First-principles data

According to AM05, the (101) surface of TiNi2Si3 (I4/mmm, tetragonal) (thickness t = 11.0 Å) (remark: doubtful: it includes the strain energy of another functional's geometry) has a γ_surf of 2.16 J m-2.